DFT results

A neutral arsenic-site vacancy in InGa2AlAs4 (I-42m) (32-atom cell, from the pure elements) was studied in DFT-PBEsol, where its E_form equals 2.82 eV. A neutral Ge-on-Se antisite (3-fold site) in Pd4GeSe8 (I-4m2) (26-atom cell) was studied in DFT-r2SCAN, where its mean radial shift ⟨Δr⟩ of the defect's first neighbours (negative if inward) equals 0.007 Å and its maximum displacement of a host atom from its unrelaxed position equals 0.348 Å. Within MS-B86bl, a (11-20) slab of In3PSb2 (P-3m1) (8.0 Å film) is found to have a D(E) averaged from about 0.2 eV below to about 0.2 eV above EF of 0.505 states/eV per atom. A neutral N vacancy (next to 3 Mo and 3 W) in TaW4MoN6 (P-6m2) (48-atom cell, from the pure elements) was studied in PET-OMAD-S (machine-learned potential), where its E_form equals 0.80 eV. A (100) slab of CaPdMnGe2 (I-4m2) (6.2 Å film) was studied in r2SCAN+rVV10, where its D(E) averaged from about 0.2 eV below to about 0.2 eV above EF equals 0.447 states/eV per atom, its spin polarization near EF equals 26.66 % and its highest spin magnetic moment among all atomic sites equals 3.981 μB. Within DFT (LDA), a neutral scandium-site vacancy in Y3ScO6 (Cmc21) (40-atom cell, from the pure elements) (remark: doubtful: it includes the strain energy of another functional's geometry) is found to have an E_form of 12.80 eV. A (010) slab of Cu4ZnAl (C2/m) (3.5 Å film) was studied in DFT-HSE06, where its E_vac − EF equals 4.42 eV. Within DFT-HSE06, Y6In2NO (Fm-3m) is found to have a D(E) averaged from about 0.4 eV below to about 0.4 eV above EF of 0.423 states/eV per atom. Hf2Zr16Zn3N3 (P-1) (far pair) was studied in optPBE-vdW, where its D(E) averaged from about 0.4 eV below to about 0.4 eV above EF equals 0.853 states/eV per atom. Within HLE17, a neutral gallium-site vacancy (site 1 of 4) in Ga4Al2N5P (Cm) (36-atom cell) (remark: doubtful: the moment doesn't fit the electron count, so bands are partly filled on this k-mesh) is found to have a total spin magnetic moment of the cell of 2.339 μB and a highest spin magnetic moment among all atomic sites of 0.558 μB. Within HISS+SOC, a 2D form of Ta2ReS5Se (Cm) (2 layers) is found to have a D(E) averaged from about 0.2 eV below to about 0.2 eV above EF of 0.298 states/eV per atom. A neutral hydrogen-site vacancy in H2MnAsO5 (C2/c) (36-atom cell) was studied in DFT-r2SCAN (remark: not the ground state), where its total spin magnetic moment of the cell equals 15 μB and its highest spin magnetic moment among all atomic sites equals 3.710 μB.